First-principles data

r2SCAN meta-GGA run on CeCoSi2 (space group No. 63) (remark: the magnetic order is undecided) finished: highest magnetic moment on any atom = 0.35 μB, saturation magnetization = 0.00 T, magnitude of the spin polarization at the Fermi level = 0.0 %, energy of the lowest non-ferromagnetic order relative to the ferromagnetic state = -2 meV per magnetic atom